Simulation summary

formula & symmetry & system & theory & remark & electron affinity [eV] \\
\hline
monoclinic AsSe$_{2}$ & C2/m, no. 12 & (31-2) slab, top layer Se, then Se and Se, from the bulk band edges & HSE06 & - & 4.04 \\
orthorhombic Fe$_{2}$Mo$_{3}$O$_{12}$ & - & (100) slab, top layer O, then O and MoO, from the bulk band edges & r2SCAN+U & - & 5.67 \\
monoclinic H$_{2}$O$_{3}$PRb & P2$_{1}$/c, no. 14 & (010) slab, top layer H (out of H$_{2}$O), then Rb (out of RbO), a half-occupied layer of P$_{2}$O$_{2}$, O (out of RbO), 2 H, O, HO (out of H$_{2}$O) and O, from the bulk band edges & HSE06 & - & -0.89 \\
cubic AlLiSi & F-43m, no. 216 & (311) slab, top layer a half-occupied layer of Li, then Si, from the bulk band edges & r2SCAN & - & 3.92 \\
tetragonal GeIn$_{4}$Sb$_{2}$Te & I-42m, no. 121 & (101) slab, top layer a half-occupied layer of Te, then In, from the bulk band edges & r2SCAN+rVV10 & - & 4.80 \\
cubic Ba$_{4}$P$_{4}$Ti & P-43n, no. 218 & (110) slab, top layer Ba (out of BaP), then P, Ba, Ba$_{2}$TiP$_{2}$, P, Ba, P, BaP, TiP, Ba, BaP and BaP, from the bulk band edges & r2SCAN+rVV10 & - & 1.30 \\
monoclinic CH$_{3}$NH$_{3}$AsO$_{2}$·H$_{2}$O & P2$_{1}$, no. 4 & (101) slab, top layer H (out of HN), then O, a half-occupied layer of H, 2 H, O, 2 H, HN and C, from the bulk band edges & HSE06 & - & 0.04 \\
orthorhombic C$_{10}$H$_{8}$N$_{6}$Se$_{2}$Zn & Cmce, no. 64 & (130) slab, top layer H, then HSe, 2 C (out of C$_{4}$H$_{2}$N), N, C, CH (out of C$_{4}$H$_{2}$N), H, N, Zn, HSe, C$_{3}$HN (out of C$_{4}$H$_{2}$N), N, C, N, C$_{3}$H$_{2}$N (out of C$_{4}$H$_{2}$N), Se (out of HSe), H, N, Zn, N and HSe, from the bulk band edges & r2SCAN+rVV10 & - & 3.72 \\
trigonal Ba$_{2}$Fe$_{3}$LaO$_{9}$ & P-3m1, no. 164 & (10-11) slab, top layer a half-occupied layer of FeO$_{2}$, then BaO, from the bulk band edges & HSE06 & - & 4.49 \\
rhombohedral CoIrO$_{6}$Sr$_{3}$ & R-3c, no. 167 & (01-12) slab, top layer a half-occupied layer of SrCo, then O, from the bulk band edges & r2SCAN & - & 2.42 \\
monoclinic BeCuGaSe$_{3}$ & Cm, no. 8 & (010) slab, top layer BeCuGaSe3, then BeCuGaSe3, from the bulk band edges & r2SCAN & - & 3.81 \\
NiV4S8 & C2/m & (31-2) surface, ending in half a plane of S over S, S and 2 V, from the bulk band edges & r2SCAN & - & 5.49 \\
monoclinic Fe$_{2}$O$_{8}$Sr$_{3}$ & C2/m, no. 12 & (001) slab, top layer Sr, then 2 O, from the bulk band edges & r2SCAN & - & 2.79 \\
orthorhombic FIO$_{2}$ & P2$_{1}$2$_{1}$2$_{1}$, no. 19 & (100) slab, top layer F, then I and O, from the bulk band edges & HSE06 & - & 3.53 \\
monoclinic F$_{9}$PdPt$_{2}$ & C2, no. 5 & (11-2) slab, top layer PtF$_{2}$, then F, from the bulk band edges & HSE06 & - & 7.70 \\
CaBiCuSe3 & P21/m & (100) surface, ending in Cu over Se, from the bulk band edges & HSE06 & - & 3.36 \\
orthorhombic Rb$_{2}$S$_{4}$W & Pnma, no. 62 & (101) slab, top layer 2 S, then Rb, from the bulk band edges & r2SCAN+rVV10 & - & 3.47 \\
cubic Cu$_{3}$Sb$_{4}$Y$_{3}$ & I-43d, no. 220 & (110) slab, top layer a half-occupied layer of Sb, then YCu, from the bulk band edges & HSE06 & - & 4.30 \\
trigonal O$_{9}$Sr$_{3}$Ta$_{2}$Zn & P-3m1, no. 164 & (10-11) slab, top layer a half-occupied layer of ZnO$_{2}$, then SrO, from the bulk band edges & HSE06 & - & 1.76 \\
beta-LiO$_{5}$PV & - & (100) slab, top layer O, then O, 2 Li and O, from the bulk band edges & HSE06 & - & 4.08 \\
orthorhombic C$_{4}$CoN$_{6}$ & Pnnm, no. 58 & (010) slab, top layer N, then 2 C, from the bulk band edges & HSE06 & - & 3.61 \\
Ca3Mn2O6 & I4/mmm & (001) surface, ending in Mn over 2 O, from the bulk band edges & r2SCAN+U & - & 2.78 \\
Pr(SO$_4$)Cl & P2$_1$/c, No. 14 & (010) face, outermost layer Pr, subsurface O, from the bulk band edges & HSE06 & 4f levels left out & 1.04 \\
triclinic K$_{3}$Os(SO$_{2}$)(CN)$_{4}$·H$_{2}$O & P-1, no. 2 & (001) slab, top layer 2 K, then 2 N, from the bulk band edges & r2SCAN+rVV10 & - & 2.05 \\